DFT-HSE06 predicts that HfCoP (Pnma) (r2SCAN structure, axes b < a < c) (remark: its Fermi surface is small, so slight doping could change this greatly) has an average Fermi velocity of 3.65 ×10⁵ m/s.
LAK gives In₂CuCa (Cmcm, #63) (after r2SCAN structural relaxation, unit cell with a < c < b) an average Fermi velocity of 8.30 ×10⁵ m/s.